Calculated properties

crystal, space group, case, theory, result
monoclinic intermetallic CoPtPdNi, No. 6, biaxially strained by -1% in the (001) plane, EAM (force field), "energy relative to the unstrained cell 1.209 meV/atom; mean in-plane stress, positive in tension -1.534 GPa"
hexagonal molybdenum monophosphide, -, "under uniaxial strain of +1.6% in the [0001] direction, other dimensions fixed", PET-OMAD-S (machine-learned potential), "energy relative to the unstrained cell 4.689 meV/atom; uniaxial stress, positive in tension 6.558 GPa"
orthorhombic TiRuO₄ (titanium ruthenium oxide), No. 31, "under uniaxial strain of -2.25% in the [001] direction, other dimensions fixed", MACE-MPA-0 (machine-learned potential), "energy relative to the unstrained cell 4.485 meV/atom; uniaxial stress, positive in tension -5.760 GPa"
chalcopyrite magnesium silicon nitride, No. 122, -1.6% uniaxial deformation along [001], r2SCAN, "energy relative to the unstrained cell 0.739 meV/atom; uniaxial stress, positive in tension -1.362 GPa"
413 MAX phase Ti₄AlN₃, -, -3% uniaxial deformation along [0001], PBEsol, "energy relative to the unstrained cell 10.91 meV/atom; uniaxial stress, positive in tension -10.68 GPa"
CdHg2Te3, Imm2, "-3% biaxial strain in the (010) plane, other dimensions held", PET-OMat-S (machine-learned potential), "energy relative to the unstrained cell 16.53 meV/atom; mean in-plane stress, positive in tension -2.606 GPa"
trigonal Ga₃PAsSb, No. 156, "(0001) biaxial strain, ε_∥ = +1.5%, ε_⊥ = 0", PET-OMat-S (machine-learned potential), "energy relative to the unstrained cell 4.778 meV/atom; mean in-plane stress, positive in tension 1.948 GPa"
4H-germanium, -, biaxially strained by +1.5% in the (0001) plane, GFN1-xTB (tight binding), "energy relative to the unstrained cell 4.593 meV/atom; mean in-plane stress, positive in tension 1.933 GPa"
monoclinic Ga₆PAs₂Sb₃, No. 6, "under uniaxial strain of +1.5% in the [001] direction, other dimensions fixed", PET-MAD-S 1.6 (machine-learned potential), "energy relative to the unstrained cell 2.019 meV/atom; uniaxial stress, positive in tension 1.680 GPa"
beta-indium(II) selenide, No. 194, biaxially strained by +0.8% in the (0001) plane, PBE+D3, "energy relative to the unstrained cell 0.907 meV/atom; mean in-plane stress, positive in tension 0.570 GPa"
hexagonal boron nitride, No. 187, strained +1.5% in shear between [1-100] and [0001], vdW-DF-cx, energy relative to the unstrained cell 0.052 meV/atom; shear stress 0.126 GPa
Cd2SeTe, R3m, "-3.6% biaxial strain in the (0001) plane, other dimensions held", SevenNet-0 (machine-learned potential), "energy relative to the unstrained cell 22.95 meV/atom; mean in-plane stress, positive in tension -3.425 GPa"
hexagonal Al₃V₃N₈ (aluminum vanadium nitride), No. 174, -1.6% uniaxial deformation along [1-100], MACE-MPA-0 (machine-learned potential), "energy relative to the unstrained cell 0.845 meV/atom; uniaxial stress, positive in tension -1.298 GPa"
orthorhombic BeIBr, No. 46, biaxially strained by -1.2% in the (001) plane, PBE+D3(BJ), "energy relative to the unstrained cell 0.669 meV/atom; mean in-plane stress, positive in tension -0.299 GPa"
trigonal Ge₂InSbTe₅, No. 156, "under uniaxial strain of +3% in the [1-100] direction, other dimensions fixed", rVV10, "energy relative to the unstrained cell 4.748 meV/atom; uniaxial stress, positive in tension 1.596 GPa"
tetragonal Li₂InSb (lithium indium antimonide), No. 123, biaxially strained by +1.6% in the (001) plane, PET-OMat-S (machine-learned potential), "energy relative to the unstrained cell 2.060 meV/atom; mean in-plane stress, positive in tension 0.786 GPa"
tetragonal MgTaNbO₆ (magnesium tantalum niobium oxide), No. 113, -1.6% uniaxial deformation along [001], r2SCAN, "energy relative to the unstrained cell 3.115 meV/atom; uniaxial stress, positive in tension -5.531 GPa"
cubic intermetallic W₂MoCo, No. 225, "under uniaxial strain of +1.6% in the [111] direction, other dimensions fixed", EAM (force field), "energy relative to the unstrained cell 5.034 meV/atom; uniaxial stress, positive in tension 6.595 GPa"
orthorhombic TiWSi₄ (titanium tungsten silicide), No. 38, biaxially strained by -1.2% in the (001) plane, PET-OMat-S (machine-learned potential), "energy relative to the unstrained cell 3.599 meV/atom; mean in-plane stress, positive in tension -3.422 GPa"
trigonal Hg₆SeTe₅, No. 156, strained +1.2% in shear between [1-100] and [0001], PBEsol, energy relative to the unstrained cell 0.183 meV/atom; shear stress 0.145 GPa
trigonal K₂PtC₂ (potassium platinum carbide), No. 164, biaxially strained by +4.5% in the (11-20) plane, PBEsol, "energy relative to the unstrained cell 48.31 meV/atom; mean in-plane stress, positive in tension 7.082 GPa"
orthorhombic BaPbHf₂O₆ (barium lead hafnium oxide), No. 25, +0.8% uniaxial deformation along [001], PBE, "energy relative to the unstrained cell 0.528 meV/atom; uniaxial stress, positive in tension 1.433 GPa"
cubic intermetallic MoCo₂, No. 227, biaxially strained by +1.2% in the (001) plane, EAM (force field), "energy relative to the unstrained cell 2.601 meV/atom; mean in-plane stress, positive in tension 2.625 GPa"
rhombohedral iron sesquioxide, No. 167, biaxially strained by -1.5% in the (0001) plane, MACE-MPA-0 (machine-learned potential), "energy relative to the unstrained cell 4.594 meV/atom; mean in-plane stress, positive in tension -4.454 GPa"